Computed values

DFT (PBEsol) predicts that ordered Cd2MnS1.5Se1.5 (P3m1) has a net magnetization of 0.83 μB per atom.
B3LYP gives ZrK4CO6 (Imm2) a calculated band gap of 5.12 eV.
DFT (PBE) gives ordered Sn0.5Si0.5O2 (Pmn21) a calculated smallest direct gap of 1.709 eV.
DFT (PBEsol) predicts that gallium aluminum oxide (GaAlO3) (Cm) (biaxially strained by -0.75% in the (100) plane) has a volume per atom of 9.9 A^3/atom.
BLYP predicts that B2NP (R-3m) has a density of electronic states g(E) within roughly 0.2 eV on either side of the Fermi level of 0.295 states/eV per atom and a mean carrier speed at the Fermi energy of 8.753 10⁵ m/s.
DFT (PBEsol) predicts that CuBi intermetallic (P63/mmc) (ε = +3.6% along [1-100], all other strain components zero) has an average distance from each atom to its closest neighbor of 2.697 Å, a minimum first-shell distance around Cu of 2.545 Å and a largest Cu–ligand distance in the first coordination shell of 2.863 Å.
DFT (PBE) gives ordered Na0.5Li0.5S (P3m1) a hole effective mass mh* harmonically averaged over directions of 1.423 mₑ.
DFT (PBE) predicts that GeSi2O6 (C2) (+1.5% biaxial strain in the (100) plane) has an out-of-plane strain normal to (100) of -0.737 %.
DFT (LDA) gives SrNbO2Se (P4/mmm) (at 10 GPa) a lattice parameter a of 3.973 Å, a cell parameter along the c axis of 4.938 Å, a ρ_calc of 6.208 g cm⁻³, an average distance from each atom to its closest neighbor of 2.248 Å, a minimum first-shell distance around Nb of 1.987 Å and a largest Nb–ligand distance in the first coordination shell of 1.987 Å.
DFT (PBEsol) gives a sheet of Sc2Ge2S5 a CBM effective mass of 0.24 mₑ.
PET-OMat-S (machine-learned potential) gives cubic CsCdCl3 (Pm-3m) a shear modulus (VRH average) of 14.25 GPa, a VRH-averaged elastic modulus E of 36.72 GPa, a ν_VRH of 0.288, a polycrystalline longitudinal sound velocity of 3.525 km s⁻¹, a speed of sound (shear waves, polycrystal) of 1.923 km s⁻¹ and a θD from elastic constants of 204.8 K.
optB86b-vdW gives a freestanding sheet of SnGeRhVSe6 (remark: doubtful: it includes the strain energy of another functional's geometry) a ΔHf of -0.28 eV atom⁻¹.